Task: estimate the optB88-vdW result for IrCr$_{2}$ in Fd$\bar{3}$m (remark: doubtful: it includes the strain energy of another functional's geometry).
Answer: formation energy -0.1 eV per atom

Task: estimate the PBEsol result for Pt10PbGe in Pmmm.
Answer: density of states within about 0.4 eV of the Fermi level 0.821 states/eV per atom, shear modulus (Hill average) 47.00 GPa, Young's modulus (Hill average) 132.2 GPa, Poisson's ratio (Hill average) 0.407, longitudinal speed of sound in a polycrystal 3.893 km/s and transverse speed of sound in a polycrystal 1.542 km/s

Q: What does PBEsol give for Fe2Si in P-3m1 (+0.8% uniaxial strain along [0001])?
A: The net magnetic moment is 0.7 μB per atom.

Task: estimate the r2SCAN result for In3AlNP3 in P3m1.
Answer: calculated band gap 0.0 eV

Task: estimate the LDA result for D1a Ni$_{4}$Mo (uniaxially strained by -1.5% along [110]).
Answer: density of states within about 0.2 eV of the Fermi level 1.030 states/eV per atom

Q: What does PBEsol give for Y3IrAl3SnGe in P-6 (-1.5% uniaxial strain along [11-20])?
A: The volume is 20 Å³ per atom.

Task: estimate the r2SCAN result for In$_{5}$La$_{4}$Te$_{13}$ in Pbam.
Answer: density of states within about 0.4 eV of the Fermi level 0.173 states/eV per atom, shear modulus (Hill average) 19.71 GPa, Young's modulus (Hill average) 51.79 GPa, Poisson's ratio (Hill average) 0.314, longitudinal speed of sound in a polycrystal 3.415 km/s and transverse speed of sound in a polycrystal 1.778 km/s

Q: What does rev-vdW-DF2 give for Hf$_{5}$Se$_{9}$Te in P3m1?
A: The volume is 25 Å³ per atom.

Q: What does MACE-MPA-0 (machine-learned potential) give for LuTaSe4 in P2/c (remark: without LO-TO splitting)?
A: The highest zone-center phonon frequency is 210 cm⁻¹.

Q: What does optPBE-vdW give for HgK$_{2}$Se$_{2}$ in C2/m?
A: The mean electron effective mass is 0.36 electron masses.

Task: estimate the optPBE-vdW result for Ga$_{2}$In$_{2}$AsSb$_{3}$ in R$\bar{3}$m.
Answer: formation energy 0.0 eV per atom

Task: estimate the r2SCAN result for Pb2ZrTaO6 in Fm-3m.
Answer: density of states within about 0.2 eV of the Fermi level 0.422 states/eV per atom, shear modulus (Hill average) 45.70 GPa, Young's modulus (Hill average) 126.7 GPa, elastic constant C11 340.4 GPa, elastic constant C12 108.0 GPa and elastic constant C44 21.57 GPa